DFT results

MoTa7 (100) surface (#139), 11.5 Å thick layer / PBEsol / calculated bandgap: 0.00 eV
Bi2CaBaLi2 (#12) / PBEsol (remark: doubtful: the gap is so narrow that the bands may be crossed or inverted) / calculated bandgap: 0.12 eV
RuMnCrSb (110) surface (#216), 4.3 Å thick layer / PBEsol+DMFT / calculated bandgap: 0.00 eV
NbNi2Si2 (I4/mmm), (100) surface, 7.2 Å film / HSE06 / calculated bandgap: 0.00 eV
cubic Cs2NaAlF6 (Fm-3m), (110) surface, 6.1 Å film / HSE06 / calculated bandgap: 6.94 eV
AlFe2Si (110) surface (#123), 3.9 Å thick layer / HISS / calculated bandgap: 0.00 eV
PbLi2GeSe4 (100) surface (#121), 10.3 Å thick layer / PBEsol / calculated bandgap: 1.50 eV
ZnPd7Sb2As2 (001) surface (#139), 14.9 Å thick layer / HSE06 / calculated bandgap: 0.00 eV
BiInAuNi3 (11-20) surface (#156), 4.4 Å thick layer / AM05 / calculated bandgap: 0.00 eV
CdHgTe2 (I-42d), (110) surface, 13.8 Å film / HSE06 / calculated bandgap: 1.37 eV
SnCs2BrI3 (100) surface (#71), 8.6 Å thick layer / PBEsol / calculated bandgap: 1.22 eV
BaBe2N2 (I4/mcm), (101) surface, 7.0 Å film / TASK (remark: doubtful) / calculated bandgap: 2.63 eV
ordered MgSe0.5Te0.5 (110) surface (#123), 17.1 Å thick layer / HSEsol / calculated bandgap: 1.67 eV
NbTa2TiC4 (100) surface (#119), 4.4 Å thick layer / r²SCAN / calculated bandgap: 0.00 eV
Ru4MnV5 (#123) / HSE12s / calculated bandgap: 0.00 eV
CaRh2GaGe (P4/nmm), (100) surface, 8.3 Å film / HSE06 / calculated bandgap: 0.00 eV